Calculated properties

Compound	Symmetry	Method	Real part of the dielectric function at 633 nm	ε2 at 633 nm
HfZrRu2	Fm-3m	r²SCAN	6.1	24
CaAg₆Al₄	P6̄m2, no. 187	r²SCAN	-13	13
Sr2Au4GaSn3	P-4m2	r²SCAN	-6.7	16
dititanium nitride (Ti₂N)	R3̄m, no. 166	r²SCAN	1.2	18
La₂Au₄AlGe₃	P4̄m2, no. 115	r²SCAN	3.1	20
Sc8Ru2Pd	Imm2	r²SCAN	4.0	19
Bi5Cu4S10	C2/m	r²SCAN	16	6.5
BaPt₂Zn	R3̄m, no. 166	r²SCAN	-0.54	8.2
Cu₂AgAu₈	Cmmm, no. 65	r²SCAN	-11	7.4
SrAg	Pnma	r²SCAN	-8.7	9.1
Ti2FeAl2	I41/amd	r²SCAN	0.28	27
brownmillerite Ca₂MnAlO₅	-	r2SCAN+U	3.5	1.5
PdGa₁₂Al₆	R3̄, no. 148	r²SCAN	-31	33
MgNiIn	Pnma	r²SCAN	-6.8	13
ScNiGa	Pnma, no. 62	r²SCAN	-0.29	20
TiFe₂Al₅	I4/mmm, no. 139	r²SCAN	2.5	26